Computed values

According to ωB97M-V//ωB97X-D3(BJ), the gas-phase ion-pair formation e⁻ + Al(acac)2 → Al(acac)⁺ + acac⁻ + e⁻ (acac: acetylacetonato) (remark: not checked against measurements) has a thermochemical threshold energy at 0 K of 8.79 eV.
According to ωB97M-V//ωB97X-D3(BJ), dissociative electron attachment to gas-phase RhF(OH) yielding F⁻ and Rh(OH) (remark: not checked against measurements) has a thermochemical threshold energy at 0 K of 0.98 eV.
At the B2GP-PLYP-D3(BJ)//ωB97X-D3(BJ) level, the gas-phase dissociative ionization e⁻ + SnCl2(NEtMe) → SnCl(NEtMe) + Cl⁺ + 2 e⁻ (remark: not checked against measurements) shows a thermochemical threshold energy at 0 K of 15.01 eV.
According to r2SCAN-D4//ωB97X-D3(BJ), the gas-phase dissociative electron attachment e⁻ + ZrCl(NMe2)2 → Zr(NMe2)2 + Cl⁻ (remark: not checked against measurements; a ground state's spin is unsure) has a thermochemical threshold energy at 0 K of 1.92 eV.
At the ωB97M-V//ωB97X-D3(BJ) level, the gas-phase negative-ion formation process PdO + e⁻ → O + Pd⁻ (remark: not checked against measurements) shows a thermochemical threshold energy at 0 K of 1.95 eV.
According to ωB97M-V//ωB97X-D3(BJ), dissociative electron attachment to gas-phase IrCl(PF₃) yielding Cl⁻ and Ir(PF₃) (remark: not checked against measurements) has a thermochemical threshold energy at 0 K of -0.14 eV.
At the CCSD(T)//ωB97X-D3(BJ) level, electron-impact cracking of BH(OH) gas to B(OH)⁺ + H + 2e⁻ (remark: not checked against measurements) shows a thermochemical threshold energy at 0 K of 12.02 eV.
According to CCSD(T)//ωB97X-D3(BJ), the electron-induced fragmentation of gas-phase ClF into F⁺, a neutral chlorine atom and 2 outgoing electrons (remark: not checked against measurements) has a thermochemical threshold energy at 0 K of 19.86 eV.
According to ωB97M-V//ωB97X-D3(BJ), the gas-phase dissociative electron attachment e⁻ + NiCp2 → NiCp + Cp⁻ (remark: not checked against measurements) has a thermochemical threshold energy at 0 K of 1.60 eV.
At the PBE0-D3(BJ)//ωB97X-D3(BJ) level, the gas-phase electron-impact dissociative ionization e + Al(SiCl₃)Cl₂ → AlCl₂⁺ + SiCl₃ + 2e (remark: not checked against measurements) shows a thermochemical threshold energy at 0 K of 10.82 eV.
At the r2SCAN-D4//ωB97X-D3(BJ) level, the gas-phase dissociative electron attachment e⁻ + Si(nPr)(OMe)3 → Si(OMe)3⁻ + nPr (remark: not checked against measurements) shows a thermochemical threshold energy at 0 K of 2.40 eV.
At the r2SCAN-D4//ωB97X-D3(BJ) level, the gas-phase dissociative ionization e⁻ + Ir(dmae) → Ir⁺ + dmae + 2 e⁻ (dmae: 2-dimethylaminoethoxo) (remark: not checked against measurements; a ground state's spin is unsure) shows a thermochemical threshold energy at 0 K of 12.09 eV.
According to ωB97M-V//ωB97X-D3(BJ), the gas-phase electron-impact dissociative ionization MgBr₂ + e⁻ → Br⁺ + MgBr + 2e⁻ (remark: not checked against measurements) has a thermochemical threshold energy at 0 K of 15.80 eV.
At the r2SCAN-D4//ωB97X-D3(BJ) level, the electron-induced fragmentation of gas-phase BO into O⁺, a neutral boron atom and 2 outgoing electrons (remark: not checked against measurements) shows a thermochemical threshold energy at 0 K of 22.26 eV.
According to CCSD(T)//ωB97X-D3(BJ), the polar dissociation of an isolated Zr(NH₂)₃ molecule to Zr(NH₂)₂⁺ and NH₂⁻ by electron impact (remark: not checked against measurements) has a thermochemical threshold energy at 0 K of 9.85 eV.
According to PBE0-D3(BJ)//ωB97X-D3(BJ), the gas-phase dissociative electron attachment e⁻ + Ru(CNMe) → Ru⁻ + CNMe (CNMe: methyl isocyanide) (remark: not checked against measurements; an atom's spin-orbit lowering may be too small) has a thermochemical threshold energy at 0 K of 1.16 eV.